[r²SCAN+rVV10] PbSn₂Te₃ (Cmc2₁): compression modulus = 25 GPa